Within vdW-DF3-opt2, a tetragonal Hg₅S₂Se₂Te(100) slab [I-4m2] (film thickness 8.7 Å) (remark: doubtful: it includes the strain energy of another functional's geometry) is found to have a surface energy of 0.26 J/m².
orthorhombic ordered Ga₀.₇₅Al₀.₂₅N [Pmm2] was studied in HSE06 hybrid DFT, where its theoretical widest gap near the Fermi level equals 3.542 eV and its theoretical gap between filled and empty levels equals 3.542 eV. Measurements on Ga0.75Al0.25N (alloy, amorphous) find an optical gap of 4.1 eV (film, from transmission cutoff near 300 nm, UV-visible transmission).
Within r2SCAN meta-GGA, neutral interstitial O in trigonal GaBa₆Sb₂ [P31m] (27-site supercell) is found to have a largest shift of a host atom of 0.557 Å.
A Bi atom occupying a Ta lattice site in cubic RuTaSr₂O₆ [Fm-3m] (site fraction 1/4) was studied in DFT (PBEsol) (remark: doubtful: the cell isn't fully relaxed), where its substitution energy equals 8.86 eV.
A neutral Sr vacancy in trigonal NiPdSr₆ [P-31c] (32-site supercell) was studied in DFT (PBEsol), where its mean outward shift of the defect site's first shell of neighbours equals 0.026 Å and its largest shift of a host atom equals 0.210 Å.
Within HSE06 hybrid DFT, Bi substituting for Mg (site 2 of 2) in MgS [Pmmn] (1 in 24) (remark: doubtful: the result may have an error that comes from the set-up or the analysis) is found to have a largest spin moment on one atom of 0.314 μB.
a rhombohedral Sc₂SbS(10-10) slab [R-3m] (film thickness 9.9 Å) was studied in r2SCAN meta-GGA, where its work function equals 3.89 eV.
Within r²SCAN+rVV10, CaY2In9 [P4/mmm] is found to have a density of states within about 0.4 eV of the Fermi level of 0.422 states/eV per atom.
A Na atom occupying a Sr lattice site (site 2 of 2) in orthorhombic GaRuSr₄O₈ [Cmmm] (25% Na doping) was studied in r²SCAN+SOC (remark: not the ground state), where its net spin moment of the cell equals 1.992 μB, its largest spin moment on one atom equals 1.446 μB and its largest orbital moment on one atom, in size equals 0.128 μB.
Within r2SCAN meta-GGA, PdAu7 [Fm-3m] is found to have a density of states within about 0.4 eV of the Fermi level of 0.264 states/eV per atom.
Within DFT (PBEsol), a Fe atom occupying an Al lattice site (site 5 of 7) in triclinic Al₄W [P1] (site fraction 1/24) is found to have a density of states within about 0.4 eV of the Fermi level of 0.389 states/eV per atom, a spin polarisation near the Fermi level of -4.14 %, a net spin moment of the cell of 2.746 μB and a largest spin moment on one atom of 2.256 μB.
An O atom occupying a F lattice site in a sheet of AcFBrI (site fraction 1/9) was studied in SOGGA (remark: doubtful), where its work function equals 6.71 eV.
A Sb atom occupying a Sn lattice site in tetragonal Sn₂VTa₅ [P-4m2] (site fraction 1/8) was studied in DFT (PBEsol), where its substitution energy equals -0.32 eV.
Within r2SCAN meta-GGA, a nanosheet of monoclinic B₇N₄P₃ [Cm] (layer count 1) is found to have an ionization energy of 4.22 eV.
Within r2SCAN meta-GGA, As substituting for Au in CrMn2AuN [P2] (1 in 6) is found to have a density of states within about 0.4 eV of the Fermi level of 0.398 states/eV per atom, a spin polarisation near the Fermi level of 0.50 %, a net spin moment of the cell of 0.400 μB and a largest spin moment on one atom of 3.610 μB.
Within HSE06 hybrid DFT, orthorhombic NiPt₆FeMn [Fmm2] is found to have a magnetic moment of 1.18 μB per atom.